wurtzite AlN with 4.17% B on the cation sublattice, (0001) film, equibiaxial strain +3%, one SQS realization, cell contents Al46B2N48
functional: r2SCAN
remark: not checked against measurements
ε_11^S (static, ⊥ c): 8.83
κ_33 (static, fixed strain): 9.90

wurtzite AlN with Sc on 20.8% of the cation sites, stress-free, one quasi-random Al38Sc10N48 cell
functional: r2SCAN+rVV10
ε_11^S (static, ⊥ c): 8.83
κ_33 (static, fixed strain): 11.34